First-principles data

With DD-PBE0 on HSE06 geometries, we obtain for a technetium substitutional on titanium in rutile (titania) (charge +1, spin 1, about C2 symmetry, nucleus: Ti with 6 O at 1.91 to 2.07 Å, 3.63 Å from the atom with the most spin, mean of 2 alike) (remark: hardly checked against measurements for such a metal) a ⁴⁷Ti isotropic hyperfine coupling constant of -1.79 MHz and an axial component of the ⁴⁷Ti hyperfine tensor, (A∥ − a$_{iso}$)/2 of -0.30 MHz.